When vanadium substituting for titanium in Ti2ScLuO7 [C2] (doped with 25% vanadium) is calculated with PBEsol, the unit cell dimension a is 6.428 Å, the lattice parameter b is 9.059 Å, the cell length c is 5.163 Å, the average nearest-neighbor distance at the 4-coordinate dopant site is 1.807 Å and the volume change per atom is -0.673 %.
When neutral interstitial nitrogen in Ge2SiN4 [Cc] (28 atoms per supercell, pure elements as reference) is calculated with RPBE (remark: doubtful: it includes the strain energy of another functional's geometry), the formation enthalpy is 3.98 eV.
We ran HSE06 on scandium oxysulfide [P63/mmc] and found that its theoretical largest energy gap near the Fermi level is 3.240 eV and its theoretical gap between the highest occupied and lowest unoccupied levels is 3.240 eV.
When Cd2ZnF2Br4 [I4/mmm] is calculated with PET-MAD-S 1.6 (machine-learned potential), the stiffness matrix element C44 is 3.32 GPa, the maximum phonon frequency at Γ (simulation cell) is 507.0 1/cm and the isotropic Poisson ratio (VRH) is 0.362.
We ran PBEsol on N substituting for O (next to 2 W) in RuWO5 [Amm2] (under +0.75% of biaxial strain in the (100) plane (on the ordered crystal's own axes), 20% N) and found that its unit cell dimension a is 3.730 Å, its lattice parameter b is 3.933 Å, its cell length c is 12.37 Å, its average nearest-neighbor distance at the 2-coordinate dopant site is 1.883 Å and its volume change per atom is 0.152 %.
We ran rev-vdW-DF2 on MgGeTi2O6 [R3] (remark: doubtful: the cell and its end members may not have kept one structure) and found that its energy relative to the composition-weighted average of GeTiO3 and MgTiO3 in their R-3 forms is 68.47 meV/atom.
We ran PBE on NbTiO4 [P-421m] and found that its min. optical phonon freq. at Γ (imag. as negative) is 105.8 1/cm.
When WMoTa2O11 [R3m] is calculated with r2SCAN (remark: doubtful: it includes the strain energy of another functional's geometry), the energy relative to the composition-weighted average of Ta2Mo2O11 and Ta2W2O11 in their R-3m forms is 0.226 meV/atom.